DFT results

Calculations on a film of cubic Na(110) on cubic ScPdSb(110) with r2SCAN+rVV10 with HSE06 band edges (remark: this method failed a lab check: a barrier's change between two metals on one substrate) yield an electron injection barrier of 0.483 eV and a hole injection barrier of -0.0827 eV. Calculations on a film of hexagonal CdBr2(0001) [4H polytype] on tetragonal MgF2(101) with r2SCAN+rVV10 with HSE06 band edges yield a valence band step from the substrate to the film of 2.43 eV and a conduction band step from the substrate to the film of -3.32 eV. With r2SCAN+rVV10, we obtain for cubic Na(111) on a cubic YPd3(111) substrate a work of separation W_sep of 1.57 J/m2, a shortest film–substrate distance of 2.85 angstrom and a contact potential difference of -1.52 eV. With HSE06+SOC, we obtain for an Al0.8125Ga0.1875As0.9375Sb0.0625/GaAs heterostructure, strained to AlAs0.9375Sb0.0625 (001) a conduction band step from the first layer to the second layer of -0.277 eV, a valence band step from the second layer to the first layer of -0.377 eV, a calculated Eg(first layer) of 1.85 eV and a calculated Eg(second layer) of 1.19 eV.